Calculated properties

1. Cs2NaFeH6 (P-3m1, No. 164): PBEsol mean density of states in a window of roughly ±0.2 eV centred on E_F 0.664 states/eV per atom, electron spin polarization in an energy window around E_F -100 %, max. atomic spin moment m_s 0.919 μB
2. V3Ag2 (I4/mmm, No. 139): r2SCAN+SOC mean density of states in a window of roughly ±0.2 eV centred on E_F 0.742 states/eV per atom
3. Ba4CuZn (P4/mmm, No. 123): PBEsol mean density of states in a window of roughly ±0.2 eV centred on E_F 1.098 states/eV per atom, G_VRH 10.60 GPa, VRH Young's modulus 26.20 GPa, C11 38.46 GPa, C12 8.36 GPa, C13 7.71 GPa
4. (100) NbWMo4 surface (Cmm2, No. 35), slab thickness = 9.5 Å: r2SCAN+SOC mean density of states in a window of roughly ±0.2 eV centred on E_F 0.789 states/eV per atom